monoclinic HfO2, W incorporated on the Hf sublattice (WHf), ground-state structure at each charge state q by DD-r²SCAN (remark: not checked against measurements) => lowest diagonal component of the elastic dipole tensor in its principal axes, for charge state +2 and a Fermi level at the valence band edge (positive if it swells the crystal) -13.7 eV, intermediate principal double-force moment of the defect (elastic dipole, positive = expansive), charge +2, Fermi level at the top of the valence band -5.4 eV, elastic dipole tensor, max. principal value (q = +2, EF at VBM, > 0 for expansion) -2.9 eV
isolated neutral Ar–Zn diatomic system, lowest unrestricted SCF solution located by scalar-relativistic r²SCAN => spin-squared expectation value ⟨S²⟩ at 0.2 Å 2.01, spin-squared expectation value ⟨S²⟩ at 0.25 Å 0.00, spin-squared expectation value ⟨S²⟩ at 0.3 Å 0.00, spin-squared expectation value ⟨S²⟩ at 0.35 Å 0.00, spin-squared expectation value ⟨S²⟩ at 0.4 Å 2.01, spin-squared expectation value ⟨S²⟩ at 0.45 Å 2.02
PdSi (space group Pnma), 0.2 at.% excess Pd by r²SCAN + dilute-defect thermodynamics (remark: this method missed its lab check on diffusion in compounds) => effective diffusion activation energy, Si vacancy mechanism, c direction, 300 °C, including vacancy formation and migration 1.11 eV, Q_eff (Pd interstitial, ∥ c, 300 °C), formation plus migration 2.82 eV, Q_eff (Si interstitial, ∥ c, 300 °C), formation plus migration 4.12 eV
amorphous In-Ga-Zn oxide (In:Ga:Zn = 3:1:2), O atom (neighbours Zn at 2.00 Å (which has 4 O), In at 2.13 Å (5 O), In at 2.14 Å (6 O); H at 2.27 Å; 2.27 Å from the defect) at interstitial H (charge 0; as H on metal; nearest metals Zn at 1.9 Å, In at 2.1 Å, In at 2.4 Å, Zn at 2.8 Å and In at 3.3 Å) by r2SCAN (remark: a learned potential made the glass; the structure isn't a minimum in HSE06; this form is never the stable one in HSE06) => ¹⁷O isotropic hyperfine coupling constant -38.0 MHz, ¹⁷O HFC tensor principal value of least magnitude -9.0 MHz, intermediate-magnitude ¹⁷O A-tensor principal component -10.0 MHz, largest-magnitude principal value of the ¹⁷O hyperfine tensor -94.0 MHz
anatase (TiO2), W interstitial (W_i) by r²SCAN with HSE06 band edges (remark: a lower state may be missing; an unsure finite-size correction; a charge may not be stable; such peaks were too low in GaN) => luminescence band maximum for radiative capture of a hole by the defect with charge +5 1.28 eV
WSi2 (space group I4/mmm), C11b crystal, one-dimensional strain along the normal to (001), laterally clamped by r2SCAN (remark: past the first instability in r2SCAN) => ΔV/V0 at 12% tensile strain 12.0 %, ΔV/V0 at 15% tensile strain 15.0 %, ΔV/V0 at 18% tensile strain 18.0 %, ΔV/V0 at 21% tensile strain 21.0 %
amorphous Ga-Zn oxide (Ga:Zn = 1:5), interstitial H (charge 0; as H on metal; nearest metals Zn at 1.7 Å, Zn at 1.8 Å, Zn at 2.4 Å, Zn at 2.7 Å and Zn at 3.4 Å) by HSE06 on r²SCAN geometries (remark: not checked against measurements; a learned potential made the glass; the structure isn't a minimum in HSE06; this form is never the stable one in HSE06) => standard deviation of the complete electron paramagnetic resonance line shape from hyperfine coupling to indium, gallium and hydrogen nuclei 13.3 mT, second-moment width √M2 of the full In, Ga and H ESR hyperfine envelope omitting the nucleus with the largest share of M2 0.1 mT, fractional spin participation ratio in a supercell of approximately 150 atoms 0.047
rutile MgF2 (space group P4_2/mnm), W incorporated on the Mg sublattice (WMg), using elemental reference phases for the atomic chemical potentials by r²SCAN with HSE06 band edges (remark: not checked against measurements) => formation energy (EF = Eg/2) 6.30 eV, most stable charge state with the Fermi level at midgap 1 e
gaseous AsCl2(OEt), name: dichloro(ethoxy)arsine by ωB97X-D3(BJ) => distance from the arsenic centre to a ligand chlorine atom 2.181 Å, distance between As and O 1.739 Å, angle Cl-As-Cl 97 deg, Cl–As–O valence angle 100 deg
a-InGaO (In:Ga = 1:1), O atom (bonded to 1 In and 2 Ga; 3.74 Å from the defect) at interstitial H (charge -1; as H on metal; nearest metals Ga at 1.6 Å, In at 1.8 Å, Ga at 3.3 Å, In at 3.3 Å and In at 3.5 Å) by LAK on r²SCAN geometries (remark: such values missed their lab check; a learned potential made the glass; usually not the lowest form at this charge; includes a lasting rearrangement of the glass) => C_Q (e²qQ/h) of ¹⁷O 5.34 MHz
TaSi2 (space group P6222), Li migration by the vacancy mechanism, on Si's site, paired with a vacancy of Si, rich limits set by the pure elements or spontaneous vacancies, ignoring other compounds by PBEsol on r²SCAN geometries (remark: the same calculation in r2SCAN missed its lab check; a lower, disordered structure isn't counted; diffusion in real samples may be far faster) => Q with thermal equilibrium vacancies (Ta-rich limit) 2.26 eV, Q with thermal equilibrium vacancies (Si-rich limit) 3.14 eV
AlH3(N(CH3)3) adsorbed on Al/Sc-terminated Al3Sc(111) precovered with 10.3 Sc per nm², surface cell area 1.16 nm² by optB88-vdW//rev-vdW-DF2 (remark: the same calculation in rev-vdW-DF2 missed its lab check on clean surfaces; it may split as it lands) => energy of adsorption (negative = exothermic) -2.73 eV
Si2H6(ads) on β-Si3N4(0001), surface termination 6.0 OH/nm² + 6.0 NH/nm², molecular adsorbate, areal density 0.67 nm⁻² by r²SCAN+rVV10 (remark: the surface is metastable, as it has a lower form) => slab deformation energy 0.01 eV, E(adsorbate in adsorbed geometry) − E(relaxed free adsorbate) 0.01 eV, interaction energy of the deformed adsorbate and surface -0.40 eV, non-local van der Waals contribution to the adsorption energy -0.25 eV
reaction Cu(hfac)2(g) + 2 [AlI3]2(g) + 4 H2(g) → CuAl2(s) + 2 Al(hfac)I2(g) + 8 HI(g), hfac: hexafluoroacetylacetonate by RPBE//rev-vdW-DF2 (remark: this method missed its lab check, putting depositions too far uphill) => ΔE_elec of reaction 3.82 eV, Gibbs free energy of reaction at 200 °C and 1 bar partial pressure of each gas 1.41 eV, Gibbs free energy of reaction at 300 °C and 1 bar partial pressure of each gas 0.96 eV, Gibbs free energy of reaction at 400 °C and 1 bar partial pressure of each gas 0.53 eV
monoclinic P21/c ZrO2 with 6.25% cation-site Al doping and 1.56% of O sites vacant for charge compensation, lattice-matched to the polar phase's (001) plane under +2% biaxial strain, own minimum-energy orientation, cation disorder from a single Zr30Al2O63 SQS by PBEsol (remark: not checked against measurements) => shortest axis of the pseudocubic unit cell 5.132 Å, median of the three pseudocubic lattice parameters 5.134 Å, longest pseudocubic lattice parameter 5.345 Å
bare rutile-phase SnO2(110) slab, ligand transfer O* + SO2Cl2 → O-SO2Cl* + Cl*, which hands Cl to a top Sn atom (originally bonded to 5 O), 1.29 nm² surface cell by rev-vdW-DF2//r²SCAN+rVV10 (remark: not checked against measurements; a higher saddle may lie on the way; sensitive to the slab's thickness; the barrier may be largely the molecule's release from another site) => activation energy Ea, referenced to the adsorbed state 0.98 eV, transition state energy with respect to the separated reactants 0.09 eV, backward reaction barrier 2.08 eV, Ea,overall (largest rise from any state to a later one) 0.98 eV